Simulation summary

Within r2SCAN+U, CsCr2F5 (P-62m) is found to have a maximum magnetic moment on an individual atom of 3.08 Bohr magnetons, a μ0M of 0.00 T and an energetic preference for ferromagnetism over the lowest-lying alternative ordering of -47 meV per magnetic atom.

NbRhSn (P63/mmc) was studied in DFT (PBE), where its net magnetization equals 0.0 μB per atom.

Within r2SCAN meta-GGA, NaBeH3 (Pna21) is found to have a formation energy of -0.3 eV atom⁻¹.

Within HSE06 hybrid DFT, Ca4ZnO5 (P3m1) is found to have a mean atomic volume of 14 Å^3/atom.

CsNp2O7 (Pba2) was studied in the learned potential PET-OMATPES, at its own relaxed structure and not DFT's, where its mean atomic volume of the MLFF-optimized structure equals 18.37 Å^3/atom, its formation energy ΔEf with structures relaxed and evaluated by a machine-learned interatomic potential equals -2.751 eV atom⁻¹ and its machine-learned force field energy above the hull of competing phases at MLFF-optimised geometries equals 31 meV atom⁻¹.

Tl3FeF6 (Fm-3m) was studied in r2SCAN+U, where its maximum magnetic moment on an individual atom equals 4.07 Bohr magnetons, its μ0M equals 0.00 T and its energetic preference for ferromagnetism over the lowest-lying alternative ordering equals -6 meV per magnetic atom.

Cs2PdBr4 (P4/mmm) was studied in r2SCAN meta-GGA, where its mean atomic volume equals 43 Å^3/atom.

Within LAK, chalcopyrite MgSiP2 (I-42d) is found to have a formation energy of -0.5 eV atom⁻¹.

ZnS (R-3m) was studied in r2SCAN+rVV10, where its net magnetization equals 0.0 μB per atom.

Within r2SCAN meta-GGA, NaLu2HF6 (C2/m) is found to have a formation energy of -3.6 eV atom⁻¹.

Within r2SCAN meta-GGA, Na2CrNbO4 (P63/mmc) is found to have a net magnetization of 0.0 μB per atom.

Mn2F3 (P-3m1) was studied in r2SCAN+U, where its mean atomic volume equals 13 Å^3/atom.

Within DFT (PBE), Y2MnS4 (Cmc21) is found to have a mean atomic volume of 21 Å^3/atom.

AgBi2O2Br3 (I4/mmm) was studied in r2SCAN+rVV10, where its net magnetization equals 0.0 μB per atom.

Within r2SCAN meta-GGA, NaBiO3 (R3c) is found to have a density of 7.06 g/cm³, a decomposition energy (negative if stable) of 44 meV atom⁻¹ and a cohesion energy of 3.61 eV atom⁻¹. Experimentally, NaBiO3 (R-3) has a density of 6.5 g/cm³ (given as relative density).

Within r2SCAN meta-GGA, Gd2Pt3AuGe4 (P-4m2) is found to have a G of 34 GPa and an E-modulus of 93 GPa.

Within DFT (PBE), ErIr2Si2 (P4/nmm) is found to have a density of 12.12 g/cm³, a decomposition energy (negative if stable) of 24 meV atom⁻¹ and a DOS(EF) of 0.46 per eV per atom.

Within r2SCAN+rVV10, KCuSb2TeSe3 (Cmcm) is found to have a net magnetization of 0.0 μB per atom.

Pd4Sn7Bi (R3m) was studied in r2SCAN meta-GGA, where its net magnetization equals 0.0 μB per atom.

Ta5NbCN2 (Cm) was studied in r2SCAN meta-GGA, where its formation energy equals -0.9 eV atom⁻¹.

AgIrF7 (C2/m) was studied in r2SCAN meta-GGA, where its density equals 4.55 g/cm³, its decomposition energy (negative if stable) equals 48 meV atom⁻¹ and its cohesion energy equals 3.31 eV atom⁻¹.

V2OF3 (Cmcm) was studied in r2SCAN meta-GGA (remark: the magnetic order is undecided), where its maximum magnetic moment on an individual atom equals 1.90 Bohr magnetons, its μ0M equals 0.84 T, its magnitude of the spin polarisation P at the Fermi energy equals 100 % and its energetic preference for ferromagnetism over the lowest-lying alternative ordering equals 0.0 meV per magnetic atom.

chalcopyrite LiAlTe2 was studied in HSE06 hybrid DFT, where its calculated direct band gap equals 3.09 eV.

V2O3F (Pc) was studied in PBE+U, where its formation energy equals -2.6 eV atom⁻¹.

LuAlB2O6 (C2/c) was studied in r2SCAN meta-GGA, where its net magnetization equals 0.0 μB per atom.

BiUO4 (C2/c) was studied in r2SCAN meta-GGA, where its density equals 10.22 g/cm³, its decomposition energy (negative if stable) equals 2 meV atom⁻¹ and its cohesion energy equals 5.79 eV atom⁻¹.

Within r2SCAN meta-GGA, Li3Co2Ga4 (P-3m1) is found to have a net magnetization of 0.0 μB per atom.

Within PBEsol+U+V (U and V by linear response), NiGaF6 (R-3) (element: Ni) is found to have a largest magnetic moment on any atom calculated with PBEsol+U+V of 2.17 Bohr magnetons.

Cs2NaYCl6 (Fm-3m) was studied in r2SCAN+rVV10, where its density equals 3.25 g/cm³, its decomposition energy (negative if stable) equals -30 meV atom⁻¹ and its cohesion energy equals 4.03 eV atom⁻¹.

Within r2SCAN+D4, Si2H4O(OH)F (P1) is found to have a density of 1.57 g/cm³.

Within r2SCAN+U, KDy2NiO5 (Immm) (remark: 4f moments left out) is found to have a net magnetization of 0.1 μB per atom.

Cs2MnI4 (Pnma) was studied in r2SCAN+U+rVV10, where its density equals 4.21 g/cm³ and its decomposition energy (negative if stable) equals 9 meV atom⁻¹.